[DFT (PBEsol)] W→Ni substitution (W in place of Ni) at the Σ3 (112)[1-10] symmetric tilt GB in CsCl-structure NiAl, Γ = 1/0.80 atoms/nm² (remark: not checked against measurements): Rice-Wang change in work of separation per solute atom, solute left in its as-cleaved position (negative if embrittling) = 0.84 eV